Calculated properties

GeSi2 [Cm, no. 8], neutral antisite Si on the Ge sublattice (site 3 of 3), periodic cell with 36 atoms by DFT-PBEsol → mean outward displacement of first-shell atoms from the defect site -0.036 angstrom, largest host-atom relaxation distance 0.040 angstrom
ordered Hg0.5Zn0.5S [R3m, no. 160], neutral Hg vacancy, periodic cell with 28 atoms by DFT-r2SCAN → mean outward displacement of first-shell atoms from the defect site -0.229 angstrom, largest host-atom relaxation distance 0.308 angstrom